1. Cu2IrPt (#166): r²SCAN nearest-neighbour bond length d(Ir–Cu) 2.62 Å, nearest-neighbour bond length d(Pt–Cu) 2.65 Å